Formula & Symmetry & Case & Functional & Remark & Result \\
\hline
MoZrO5 & Pm & +1% (010) biaxial strain & CHGNet 0.3.0+D3(BJ) (machine-learned potential) & - & volume 14.2 Å³ per atom \\
PtPdSe2 & R3m & in the unit cell of PdPtTe2 & rev-vdW-DF2 & - & mean distance to the nearest neighbour 2.536 Å; mean distance from the Se site to its 3 nearest neighbours 2.536 Å \\
TiHfSr2O6 & P4/mmm & - & GGA-PBEsol & doubtful & hole mass (harmonic mean over directions) 1.268 m_e \\
Sb2B3N5 & R3m & at p = 10 GPa & r2SCAN meta-GGA & - & calculated band gap 0.00 eV \\
W2GeSi3 & Amm2 & -3% (100) biaxial strain & PET-OMAD-S (machine-learned potential) & - & energy relative to the unstrained cell 45.28 meV/atom; mean in-plane stress, positive in tension -19.02 GPa \\
Ge5Si7 & Cm & +0.5% (001) biaxial strain & GGA-PBEsol & - & lattice constant a 20.34 Å; lattice constant b 3.942 Å; lattice constant c 6.761 Å; density 3.626 g/cm³; mean distance to the nearest neighbour 2.382 Å; shortest distance from Ge to its first shell of neighbours 2.399 Å \\
tetragonal TiPbO3 & - & +2% (110) biaxial strain, out-of-plane dimension fixed & MACE-MPA-0 (machine-learned potential) & - & energy relative to the unstrained cell 6.407 meV/atom; mean in-plane stress, positive in tension 3.419 GPa \\
Zr2CSi & R-3m & - & GGA-PBEsol & - & lowest optical phonon at the zone centre (negative if imaginary) 158.2 cm⁻¹ \\